PBE0-D3(BJ)//ωB97X-D3(BJ) run on gaseous Bi(NH2), name: amidobismuth (remark: the singlet is spin-contaminated, so the true gap is probably about twice this) finished: ΔE(triplet → singlet) excluding zero-point energy = 0.25 eV
PBE0-D3(BJ)//ωB97X-D3(BJ) run on gaseous TiCl2(NEt2)⁻, triplet, anion of: dichloro(diethylamido)titanium (remark: the singlet is spin-contaminated, so the true gap may differ much) finished: ΔE(triplet → singlet) excluding zero-point energy = 0.30 eV
r2SCAN-D4//ωB97X-D3(BJ) run on gaseous RhF2(OH), name: difluoro(hydroxo)rhodium finished: ΔE(triplet → singlet) excluding zero-point energy = 0.42 eV
PBE0-D3(BJ)//ωB97X-D3(BJ) run on gaseous Rh(PMe3)⁺, triplet, cation of: (trimethylphosphine)rhodium (remark: the singlet is spin-contaminated, so the true gap may differ much) finished: ΔE(triplet → singlet) excluding zero-point energy = 0.20 eV
ωB97M-V//ωB97X-D3(BJ) run on gaseous TaBr2⁺, triplet, cation of: tantalum dibromide (remark: the singlet is spin-contaminated, so the true gap is probably about twice this) finished: ΔE(triplet → singlet) excluding zero-point energy = 0.14 eV
PBE0-D3(BJ)//ωB97X-D3(BJ) run on gaseous Mo(OH)3⁻, triplet, anion of: trihydroxomolybdenum (remark: the singlet is spin-contaminated, so the true gap is probably about twice this) finished: ΔE(triplet → singlet) excluding zero-point energy = 0.49 eV
PBE0-D3(BJ)//ωB97X-D3(BJ) run on gaseous MoI4, name: molybdenum tetraiodide (remark: the singlet is spin-contaminated, so the true gap is probably about twice this) finished: ΔE(triplet → singlet) excluding zero-point energy = 0.34 eV
r2SCAN-D4//ωB97X-D3(BJ) run on gaseous WCl(OH), name: chloro(hydroxo)tungsten (remark: the singlet is spin-contaminated, so the true gap is probably about twice this; a ground state's spin is unsure) finished: ΔE(triplet → singlet) excluding zero-point energy = -0.13 eV
ωB97M-V//ωB97X-D3(BJ) run on gaseous ReOBr, name: bromooxorhenium (remark: the singlet is spin-contaminated, so the true gap is probably about twice this) finished: ΔE(triplet → singlet) excluding zero-point energy = 0.35 eV
r2SCAN-D4//ωB97X-D3(BJ) run on gaseous Zr(NEt2)⁺, triplet, rearranged, cation of: (diethylamido)zirconium (remark: the singlet is spin-contaminated, so the true gap is probably about twice this) finished: ΔE(triplet → singlet) excluding zero-point energy = 0.21 eV
B2GP-PLYP-D3(BJ)//ωB97X-D3(BJ) run on gaseous NiCl⁺, triplet, cation of: nickel monochloride (remark: the singlet is spin-contaminated, so the true gap is probably about twice this) finished: ΔE(triplet → singlet) excluding zero-point energy = 0.69 eV
r2SCAN-D4//ωB97X-D3(BJ) run on gaseous Mo(iPrCp)H2⁺, triplet, rearranged, cation of: dihydrido(isopropylcyclopentadienyl)molybdenum finished: ΔE(triplet → singlet) excluding zero-point energy = 0.17 eV, electronic energy difference E(quintet) − E(triplet) = 0.31 eV
PBE0-D3(BJ)//ωB97X-D3(BJ) run on gaseous NHCl⁺, triplet, cation of: chlorohydridonitrogen (remark: the singlet is spin-contaminated, so the true gap may differ much; a ground state's spin is unsure) finished: ΔE(triplet → singlet) excluding zero-point energy = 0.12 eV
PBE0-D3(BJ)//ωB97X-D3(BJ) run on gaseous MoOI2, name: diiodooxomolybdenum (remark: the singlet is spin-contaminated, so the true gap is probably about twice this) finished: ΔE(triplet → singlet) excluding zero-point energy = 0.29 eV
B2GP-PLYP-D3(BJ)//ωB97X-D3(BJ) run on gaseous Mo(C4H6), name: (butadiene)molybdenum (remark: the singlet is spin-contaminated, so the true gap is probably about twice this; a ground state's spin is unsure) finished: ΔE(triplet → singlet) excluding zero-point energy = 0.30 eV
ωB97M-V//ωB97X-D3(BJ) run on gaseous Sn(allyl)⁻, triplet, rearranged, anion of: (allyl)tin finished: ΔE(triplet → singlet) excluding zero-point energy = 0.26 eV